Computed values

At the r2SCAN meta-GGA level, Cr8Rh (No. 139) shows a total magnetic moment per atom of 0.00 μB/atom.
At the r²SCAN+rVV10 level, CaSc2Se4 (No. 227) shows a Sc–Se nearest-neighbor distance of 2.72 Å and a Ca–Se nearest-neighbor distance of 2.76 Å.
According to r2SCAN meta-GGA, UHf3N4 (No. 166) has an electronic density of states N(EF) with SO coupling of 0.43 per eV per atom.
According to r2SCAN meta-GGA, CsRbSrF4 (I4mm) has a ΔE_hull of 47 meV atom⁻¹, an E_coh per atom of 4.37 eV per atom and a density of 3.92 g cm⁻³.
At the r2SCAN meta-GGA level, ScFe4Si2 (No. 58) shows a shear modulus of 81.3 GPa, a Young's modulus E of 204 GPa, a Poisson's ratio ν of 0.26, a density of 5.84 g cm⁻³, a B of 139 GPa and a universal anisotropic index of 0.91.
According to r2SCAN meta-GGA, HfPt2Au (No. 59) has a mean Bader basin volume V_Bader of Hf of 11.8 Å³, a mean Bader basin volume V_Bader of Pt of 18.7 Å³ and a mean Bader basin volume V_Bader of Au of 17.7 Å³.
According to r²SCAN+rVV10, La2S3 (No. 12) has an enthalpy of formation of -2.38 eV per atom. Experiment gives La2S3 (Ce2S3 type, I-43d) a formation enthalpy of -292 kcal/mol, or -2.532 eV/atom (298 K).
At the r2SCAN meta-GGA level, YZr2B6 (No. 191) shows a bulk modulus B of 215 GPa.
According to r2SCAN meta-GGA, rock-salt AgBr has an Ag–Br nearest-neighbor distance of 2.89 Å.
According to r²SCAN+rVV10, Rb4YAc3S8 (R-3m) has a per-atom electron population of the occupied S(3p) states of 4.9 and an occupied S 3p band center relative to the valence band maximum of -0.93 eV.
At the r2SCAN meta-GGA level, Mn5Si3 (Cmmm) shows a single-crystal elastic constant C11 of 199 GPa, a single-crystal elastic constant C12 of 73.1 GPa, a single-crystal elastic constant C13 of 82.8 GPa, a single-crystal elastic constant C22 of 163 GPa, a single-crystal elastic constant C23 of 65.1 GPa and a single-crystal elastic constant C33 of 217 GPa.
According to r²SCAN+rVV10, SI2O6 (C2/c) has a magnitude of e²qQ/h at the I site of 3153 MHz and a frequency of the uppermost I NQR line of 941 MHz.
According to r2SCAN meta-GGA, RbNbV2O8 (No. 62) has an energy separation between the two highest valence bands of 0.00 eV.
At the r2SCAN meta-GGA level, Sc2GeSe (No. 166) shows an intraband plasma frequency of 2.46 eV, a root mean square (RMS) electron velocity on the Fermi surface of 5.73 ×10⁵ m/s, an electrical resistivity times electron MFP of 47.4 ×10⁻¹⁶ Ω m², a smallest intraband plasma frequency of 2.26 eV, a largest principal plasma frequency of 2.56 eV and a best-axis ρλ of 44.4 ×10⁻¹⁶ Ω m².
At the r2SCAN meta-GGA level, Ba5Ga2Sn5 (C2/m) shows an enthalpy of formation of -0.66 eV per atom.
According to r2SCAN meta-GGA, Zr6Fe2In (No. 71) has a per-atom electron population of the occupied Zr(4d) states of 3.1, a centroid of the occupied Zr 4d PDOS (EF = 0) of -1.58 eV, a per-atom electron population of the occupied Fe(3d) states of 6.8, a centroid of the occupied Fe 3d PDOS (EF = 0) of -2.23 eV, a per-atom electron population of the occupied In(5s) states of 1.2 and a centroid of the occupied In 5s PDOS (EF = 0) of -6.19 eV.
At the r²SCAN+rVV10 level, Y2Te (No. 62) shows a total ms (with SOC) of 0.50 μB per formula unit.
At the r2SCAN meta-GGA level, CaLa3Ru (No. 1) shows a DOS at the Fermi level of 0.98 per eV per atom.
According to r2SCAN meta-GGA, CaMg2(PO4)2 (P-3) has a valence-band hole effective mass within the ab plane of 20 m_e and a hole effective mass along the c axis of 3.7 m_e.
According to r2SCAN meta-GGA, RhZn4Ga (No. 15) has a bare Drude plasma energy of 3.74 eV, an unscreened plasma energy (minimum over polarisation directions) of 3.61 eV, a lowest plasmon frequency of 14.47 eV, a solar absorptance at zero transmittance of 40 %, a daylight transmission at 10 nm thickness of 17 % and a hyperbolic bandwidth of 0.00 eV.
According to HSE06 hybrid DFT, YTaO4 (No. 14) has a calculated bandgap energy of 5.41 eV. When YTaO4 (phase not stated) is measured, the optical gap is 5.0 eV (luminescence excitation spectrum).
According to r²SCAN shifted to the HSE06 gap, HgCo2S4 (No. 227) has a static index of refraction (electronic only) of 3.33, an ε∞ of 11.1, a real refractive index (589 nm) of 4.19, an absorption threshold for vertical transitions at α = 1 μm⁻¹ of 2.01 eV, a calculated absorption onset relative to the band gap of 0.60 eV and an absorption threshold for vertical transitions at α = 10 μm⁻¹ of 2.31 eV.
At the r²SCAN+rVV10 level, C11H12N4 (C2/c) shows an energy separation between the two highest valence bands of 0.04 eV.
According to r2SCAN meta-GGA, TlGaF4 (No. 15) has a mean atomic volume of 14.5 Å³/atom.
At the r2SCAN meta-GGA level, AgAlSiS4 (I-4) shows an electron density-of-states effective mass of 0.61 m_e, an electron effective density of states (Nc) at 300 K of 1.2e+19 per cm³, an energy of the next conduction band above the lowest one of 0.01 eV, a hole effective mass of 2.3 m_e, a valence band DOS mass of 6.4 m_e and an effective density of states in the valence band at 300 K of 4e+20 per cm³.
According to r2SCAN meta-GGA, Tb2Au2Sn (No. 127) has a NN Au–Au separation of 2.83 Å, a Tb–Au nearest-neighbor distance of 2.94 Å and an Au–Sn nearest-neighbor distance of 3.10 Å.
According to r2SCAN meta-GGA, Pb2TeO5 (No. 15) has a per-atom electron population of the occupied Te(5p) states of 1.3, an occupied Te 5p band center relative to the valence band maximum of -5.57 eV, a per-atom electron population of the occupied O(2p) states of 5.0 and an occupied O 2p band center relative to the valence band maximum of -2.68 eV.
According to r²SCAN+rVV10, Cs2BeGeSe4 (No. 70) has an electron density-of-states effective mass of 4.0 m_e, an electron effective density of states (Nc) at 300 K of 2e+20 per cm³, an energy of the next conduction band above the lowest one of 0.00 eV, a hole effective mass of 1.7 m_e, a valence band DOS mass of 3.2 m_e and an effective density of states in the valence band at 300 K of 1.4e+20 per cm³.
According to r2SCAN meta-GGA, LiAg2CuCl4 (No. 31) has an electron density-of-states effective mass of 0.38 m_e, an electron effective density of states (Nc) at 300 K of 5.9e+18 per cm³, an energy of the next conduction band above the lowest one of 1.96 eV, a hole effective mass of 9.6 m_e, a valence band DOS mass of 8.9 m_e and an effective density of states in the valence band at 300 K of 6.6e+20 per cm³.
According to r2SCAN meta-GGA, BaEuZn2O2Se2 (No. 156) has a per-atom electron population of the occupied Zn(3d) states of 9.9, a centroid of the occupied Zn 3d PDOS (EF = 0) of -8.74 eV, a per-atom electron population of the occupied O(2p) states of 5.1, a centroid of the occupied O 2p PDOS (EF = 0) of -4.67 eV, a per-atom electron population of the occupied Se(4p) states of 5.1 and a centroid of the occupied Se 4p PDOS (EF = 0) of -4.88 eV.
According to r²SCAN+U, TlNiTeO6 (P42nm) has a mean atoms-in-molecules (AIM) charge on Tl of 1.77 e, a mean atoms-in-molecules (AIM) charge on Ni of 1.50 e, a mean atoms-in-molecules (AIM) charge on Te of 3.41 e and a mean atoms-in-molecules (AIM) charge on O of -1.11 e.
According to r2SCAN meta-GGA, Ta4W (No. 87) (remark: metallic, and in good metals electrons carry most of the heat) has a Pugh's ductility index (B/G) of 2.89, a longitudinal speed of sound of 4.32 km s⁻¹, a shear-wave speed cs of 2.10 km s⁻¹, a Debye-averaged speed of sound of 2.36 km s⁻¹, a T_Debye of 270 K and a minimum lattice thermal conductivity of 0.70 W/m-K.